Computed values

compound & symmetry & case & functional & remark & step dipole moment per repeat unit (positive when it reduces the work function) [D] \\
\hline
WSi2 & - & step along [1-11] on the (110) surface, C11b structure, unreconstructed, one layer high, from the vicinal (4 3 -1) surface with terraces 13.7 Å wide, lowest-energy edge termination in PBEsol at midway chemical potentials, whose least coordinated atom is Si with 5 neighbours, stoichiometric & r²SCAN+rVV10 on rescaled PBEsol geometries & such dipoles came out smaller than the few measured ones & -0.246 \\
Co & P63/mmc & step along [1-210] (that of faces tilted towards (10-10)) on the (10-11) surface, unreconstructed, terrace ending in a close pair of planes, one layer high, from the vicinal (20-21) surface with terraces 8.0 Å wide, lowest-energy edge termination in PBEsol, whose least coordinated atom is Co with 8 neighbours & RPBE on rescaled PBEsol geometries & such dipoles came out smaller than the few measured ones & 0.027 \\